Computed values

CrNi$_2$Pd (P4/mmm, No. 123)
functional: r2SCAN meta-GGA
volume-normalized absorption cross section of a small nanosphere in water (400–700 nm): 12 μm²/μm³
volume-normalized absorption cross section of a small nanosphere in water (700–1350 nm): 3.1 μm²/μm³

TiSn (Pnma)
functional: r2SCAN meta-GGA
volume-normalized absorption cross section of a small nanosphere in water (400–700 nm): 15 μm²/μm³
volume-normalized absorption cross section of a small nanosphere in water (700–1350 nm): 5.8 μm²/μm³

ScRu2Si (P4/mmm)
functional: r2SCAN meta-GGA
volume-normalized absorption cross section of a small nanosphere in water (400–700 nm): 10 μm²/μm³
volume-normalized absorption cross section of a small nanosphere in water (700–1350 nm): 9.5 μm²/μm³

RhAu$_2$Ga$_8$ (C2/m, No. 12)
functional: r2SCAN meta-GGA
volume-normalized absorption cross section of a small nanosphere in water (400–700 nm): 12 μm²/μm³
volume-normalized absorption cross section of a small nanosphere in water (700–1350 nm): 2.8 μm²/μm³

Ba$_3$Zn$_2$Ga$_3$ (C2/m, No. 12)
functional: r2SCAN meta-GGA
volume-normalized absorption cross section of a small nanosphere in water (400–700 nm): 26 μm²/μm³
volume-normalized absorption cross section of a small nanosphere in water (700–1350 nm): 6.3 μm²/μm³

VCo$_4$Pt (P6/mmm, No. 191)
functional: r2SCAN meta-GGA
volume-normalized absorption cross section of a small nanosphere in water (400–700 nm): 9.7 μm²/μm³
volume-normalized absorption cross section of a small nanosphere in water (700–1350 nm): 3.8 μm²/μm³

Pd3AuSn6 (R-3m)
functional: r2SCAN meta-GGA
volume-normalized absorption cross section of a small nanosphere in water (400–700 nm): 13 μm²/μm³
volume-normalized absorption cross section of a small nanosphere in water (700–1350 nm): 3.9 μm²/μm³

CaRh$_2$GaGe (P4/nmm, No. 129)
functional: r2SCAN meta-GGA
volume-normalized absorption cross section of a small nanosphere in water (400–700 nm): 21 μm²/μm³
volume-normalized absorption cross section of a small nanosphere in water (700–1350 nm): 4.9 μm²/μm³

NbMo (Imma, No. 74)
functional: r2SCAN meta-GGA
volume-normalized absorption cross section of a small nanosphere in water (400–700 nm): 10 μm²/μm³
volume-normalized absorption cross section of a small nanosphere in water (700–1350 nm): 3.7 μm²/μm³

La4MgCo (F-43m)
functional: r2SCAN meta-GGA
volume-normalized absorption cross section of a small nanosphere in water (400–700 nm): 16 μm²/μm³
volume-normalized absorption cross section of a small nanosphere in water (700–1350 nm): 3.6 μm²/μm³

La$_2$MgRh$_2$ (Immm, No. 71)
functional: r2SCAN meta-GGA
volume-normalized absorption cross section of a small nanosphere in water (400–700 nm): 13 μm²/μm³
volume-normalized absorption cross section of a small nanosphere in water (700–1350 nm): 6.5 μm²/μm³

YCu$_2$Sb$_2$O$_4$S$_2$ (I4/mmm, No. 139)
functional: r²SCAN+rVV10
volume-normalized absorption cross section of a small nanosphere in water (400–700 nm): 7.2 μm²/μm³
volume-normalized absorption cross section of a small nanosphere in water (700–1350 nm): 3.0 μm²/μm³

Heusler Ni2ZrGa (Fm-3m)
functional: r2SCAN meta-GGA
volume-normalized absorption cross section of a small nanosphere in water (400–700 nm): 12 μm²/μm³
volume-normalized absorption cross section of a small nanosphere in water (700–1350 nm): 8.2 μm²/μm³

Y$_2$Pd$_3$AuSn$_4$ (P$\bar{4}$m2, No. 115)
functional: r2SCAN meta-GGA
volume-normalized absorption cross section of a small nanosphere in water (400–700 nm): 21 μm²/μm³
volume-normalized absorption cross section of a small nanosphere in water (700–1350 nm): 6.6 μm²/μm³

BaSrRh2N2 (P-4m2)
functional: r2SCAN meta-GGA
volume-normalized absorption cross section of a small nanosphere in water (400–700 nm): 28 μm²/μm³
volume-normalized absorption cross section of a small nanosphere in water (700–1350 nm): 6.3 μm²/μm³

Y$_2$AgIn$_2$ (C2/m, No. 12)
functional: r2SCAN meta-GGA
volume-normalized absorption cross section of a small nanosphere in water (400–700 nm): 22 μm²/μm³
volume-normalized absorption cross section of a small nanosphere in water (700–1350 nm): 7.0 μm²/μm³